Simulation summary

rev-vdW-DF2//r²SCAN+rVV10 gives the reaction [C5H7N2]* + Ru(tmm)(CO)3 → [C5H7N2]Ru(tmm)(CO)2* + CO (Ru(tmm)(CO)3 = tricarbonyl(trimethylenemethane)ruthenium) at a full inhibitor layer of 1,3-dimethylimidazol-2-ylidene (bound by IMe → C5H7N2* + ½ H2; 3.4 per nm²), less one molecule per cell, on bare Cu(111) slab (lateral cell area: 1.48 nm²) (remark: not checked against measurements; from a constrained structure, not a true saddle) a ΔETS (vs. separated reactants) of 2.91 eV and a transition-state energy relative to the adsorbed state of 3.33 eV. rev-vdW-DF2//r²SCAN+rVV10 gives the reaction [C4H9S]* + Mo(C6H6)2 → [C4H9S]Mo(C6H6)* + C6H6 at a full inhibitor layer of butanethiol (bound by BuSH → C4H9S* + ½ H2; 5.6 per nm²) on bare TiN(100) (1.78 nm² cell) (remark: not checked against measurements; a structure isn't fully relaxed; from a constrained structure, not a true saddle; its electronic state is in doubt; the reference layer relaxed to a lower form) a ΔETS (vs. separated reactants) of 5.70 eV. ωB97M-V//r²SCAN+rVV10 predicts that the reaction [C4H10O3P]* + Ru(dmbd)(CO)3 → [C4H10O3P]Ru(dmbd)(CO)2* + CO (Ru(dmbd)(CO)3 = tricarbonyl(2,3-dimethylbutadiene)ruthenium) at a full inhibitor layer of butylphosphonic acid (bound by BuPO3H2 + OH* → PC4H10O3* + H2O; 3.4 per nm²), less one molecule per cell, on amorphous SiO2 with 4.1 OH/nm² (lateral cell area: 1.45 nm²) (remark: not checked against measurements; a higher saddle may lie on the way; an unconfirmed saddle; one patch of a glass that a learned potential made; the reference layer relaxed to a lower form; the slab has a lower form) has a ΔETS (vs. separated reactants) of 0.76 eV and a transition-state energy relative to the adsorbed state of 1.69 eV. r²SCAN on r²SCAN+rVV10 geometries predicts that the reaction Ti-O + H2 → Ti-H + H-O of one molecule with one Ti-O bond in a-TiO2 (one typical site with d(Ti–O) = 2.22 Å, CN(attacked Ti) = 6 O, CN(leaving O) = 4 Ti, ∠Ti–O–Ti = 101°, 109° and 141° to this bond) (remark: barely checked against measurements; a learned potential made the glass; other bonds change too; probably about 0.2 eV too low, to judge by coupled cluster on molecules; the search is unsure in glasses with a metal; reducing the cations instead may be far more favourable; includes a lasting rearrangement of the glass) has a saddle-point energy (isolated molecule + pristine glass taken as zero) of 2.14 eV. PBE0-D3(BJ) on r²SCAN+rVV10 geometries predicts that the reaction Si-O + H2O → Si-OH + H-O of one molecule with one Si-O bond in amorphous carbon-doped silicon oxide (SiCOH) with a methyl/Si molar ratio of unity (represented by Si22C22O33H66) (a single typical 1.62 Å bond between the attacked Si (bound to 3 O, 1 C) and the leaving O (bound to 2 Si, bond angle 168°)) (remark: barely checked against measurements; the glass is a bond-switching model; probably about 0.2 eV too low, to judge by coupled cluster on molecules) has a saddle-point energy (isolated molecule + pristine glass taken as zero) of 1.29 eV and an activation energy relative to the molecule's lowest-energy state next to the bond of 1.43 eV. HSE06-D3(BJ)//r²SCAN+rVV10 predicts that the reaction Mo(CO)6 → Mo(CO)5* + CO at a full inhibitor layer of 1-octanethiol (bound by OctSH + OH* → C8H17S* + H2O; 4.5 per nm²) on amorphous Al2O3 with 7.2 OH per nm² (1.11 nm² cell) (remark: not checked against measurements; from a constrained structure, not a true saddle; one patch of a glass that a learned potential made; the slab has a lower form) has a ΔETS (vs. separated reactants) of 4.11 eV and a transition-state energy relative to the adsorbed state of 4.55 eV. rev-vdW-DF2 on r²SCAN+rVV10 geometries predicts that the reaction P=O + NH3 → P(NH2)-OH of one molecule with one P=O bond in Si28B6P4O75 model of BPSG with three B and two P for every 14 Si (at one 1.45 Å bond picked for a low transition state, with the attacked P bonded to O at 1.45, O at 1.56, O at 1.57 and O at 1.58 Å, and the double bond's O to P at 1.45 Å, the 2nd of 2 such) (remark: barely checked against measurements; the glass is a bond-switching model; probably about 0.2 eV too low, to judge by coupled cluster on molecules) has a saddle-point energy (isolated molecule + pristine glass taken as zero) of 0.84 eV and an activation energy relative to the molecule's lowest-energy state next to the bond of 1.17 eV. r²SCAN+rVV10 predicts that the reaction SiH3(NiPr2) → SiH3* + NiPr2* (SiH3(NiPr2) = (diisopropylamino)silane) at a full inhibitor layer of butanethiol (bound by BuSH → C4H9S* + ½ H2; 5.9 per nm²) on bare Mo(110) slab (lateral cell area: 1.54 nm²) (remark: not checked against measurements; a structure isn't fully relaxed; from a constrained structure, not a true saddle; the inhibitors move aside, over an unknown barrier) has a ΔETS (vs. separated reactants) of 5.57 eV, a transition-state energy relative to the adsorbed state of 5.99 eV and a change in transition-state energy on inhibition, inhibited minus uninhibited, most favourable site on each surface of 8.31 eV. r²SCAN+rVV10 gives the reaction HfCl4 → HfCl3* + Cl* at a full inhibitor layer of trichloro(propyl)silane (bound by Si(nPr)Cl3 → SiC3H7Cl* + 2 Cl*; 1.3 per nm²), less one molecule per cell, on bare Ru(0001) slab (lateral cell area: 1.57 nm²) (remark: not checked against measurements; an unconfirmed saddle; the inhibitors move aside, over an unknown barrier) a ΔETS (vs. separated reactants) of -2.86 eV, a transition-state energy relative to the adsorbed state of 0.14 eV and a change in transition-state energy on inhibition, inhibited minus uninhibited, most favourable site on each surface of -0.04 eV. r²SCAN+rVV10 gives the reaction [C2H3O2]* + Ru(tmm)(CO)3 → [C2H3O2]Ru(tmm)(CO)2* + CO (Ru(tmm)(CO)3 = tricarbonyl(trimethylenemethane)ruthenium) at a full inhibitor layer of acetic acid (bound by AcOH + OH* → C2H3O2* + H2O; 6.7 per nm²), less one molecule per cell, on amorphous HfO2 with 6.7 OH/nm² (lateral cell area: 1.19 nm²) (remark: not checked against measurements; an unconfirmed saddle; one patch of a glass that a learned potential made) a ΔETS (vs. separated reactants) of 1.27 eV and a transition-state energy relative to the adsorbed state of 1.79 eV. r²SCAN on r²SCAN+rVV10 geometries gives the reaction Si-C + H2 → Si-H + H-C of one molecule with one Si-C bond in CH2-bridged OSG (SiCOH) with CH2 at 25% of the bridging sites (modeled as Si32C16O48H32) (for one 1.88 Å Si–C bond selected for low transition-state energy, attacked Si coordinated by 1 O and 3 C, leaving C by 2 H and 2 Si, at 107°, 108° and 117° to the breaking bond) (remark: barely checked against measurements; the glass is a bond-switching model; other bonds change too; probably about 0.2 eV too low, to judge by coupled cluster on molecules) a saddle-point energy (isolated molecule + pristine glass taken as zero) of 2.67 eV and an activation energy relative to the molecule's lowest-energy state next to the bond of 2.58 eV. r²SCAN+rVV10 predicts that the reaction N-H* + HfCp(OMe)3 → N-Hf(C5H5)(OMe)2* + MeOH (HfCp(OMe)3 = (cyclopentadienyl)trimethoxohafnium) at a full inhibitor layer of acetylacetone (enol) (bound by Hacac + NH2* → C5H7O2* + NH3; 3.4 per nm²) on a-Si3N4 surface bearing 4.3 NH2 groups and 4.3 NH groups per nm² (lateral cell area: 1.16 nm²) (remark: not checked against measurements; from a constrained structure, not a true saddle; its edge-sharing tetrahedra may be unusually reactive; one patch of a glass that a learned potential made; the slab has a lower form) has a ΔETS (vs. separated reactants) of 3.57 eV, a transition-state energy relative to the adsorbed state of 4.44 eV and a change in transition-state energy on inhibition, inhibited minus uninhibited, most favourable site on each surface of 4.19 eV.